crystal & system & method & remark & result \\
\hline
Si(110) with H termination away from the reaction site & reaction AsH3(g) → AsH2* + H* (dissociative adsorption) at two bonded surface atoms (bare Si and bare Si), cell cross-section 1.25 nm² parallel to the surface & transition-state theory on r²SCAN+rVV10 & this method missed its lab check on barriers & log10 of the rate constant in s⁻¹ from the adsorbed state at 1000 °C 11.5 \\
a-SiO$_{2}$ surface, OH coverage 4.1 nm⁻² & reaction O-H* + (O)2Si(SiCl3)Cl* → (O)3Si(SiCl3)* + HCl (later ligand exchange; following O-H* + Si2Cl6 → O-Si(SiCl3)Cl2* + HCl and then O-H* + O-Si(SiCl3)Cl2* → (O)2Si(SiCl3)Cl* + HCl; the grafted Si is bonded to two O of the surface; SiCl3 = trichlorosilyl), cell cross-section 1.45 nm² parallel to the surface & transition-state theory on RPBE//r²SCAN+rVV10 & r2SCAN+rVV10 missed its lab check on barriers; may be largely strain; one patch of a glass that a learned potential made & log10 of k in 1/s for the activated step at a temperature of 100 °C -23.5; log10 of k in 1/s for the activated step at a temperature of 200 °C -16.0; log10 of k in 1/s for the activated step at a temperature of 300 °C -11.1; log10 of k in 1/s for the activated step at a temperature of 400 °C -7.6 \\
β-Si3N4(0001) with 6.0 NH2 and 6.0 NH per nm² & etch step (*N)2(*NH)SiF + HCl(g) + NH3(g) → (*N)2SiClF···*NH2 + NH3(g) (HCl adding across the Si-N back bond (to *NH), with NH3 as the proton's relay), 1.50 nm² cell & transition-state theory on rev-vdW-DF2//r²SCAN+rVV10 & r2SCAN+rVV10 missed its lab check on barriers; a higher saddle may lie on the way; the saddle covers only a later part of the step & barrier-crossing rate constant from the first point on the reaction path at 25 °C, expressed as log10(k/s⁻¹) -27.3; barrier-crossing rate constant from the first point on the reaction path at 250 °C, expressed as log10(k/s⁻¹) -10.2; barrier-crossing rate constant from the first point on the reaction path at 600 °C, expressed as log10(k/s⁻¹) -1.1 \\
clean Si(001)-2×1, with its top two layers of Ge & reaction SiHCl3(g) → SiHCl2* + Cl* (dissociative adsorption; the two halves go to the two atoms of one dimer) at whichever two nearby dimer atoms give the lowest path (bare Ge and bare Ge), 2.36 nm² cell & transition-state theory on rev-vdW-DF2//r²SCAN+rVV10 & r2SCAN+rVV10 missed its lab check on barriers & log10 of the rate constant in s⁻¹ from the adsorbed state at 800 °C 9.6; log10 of the rate constant in s⁻¹ from the adsorbed state at 1000 °C 9.9 \\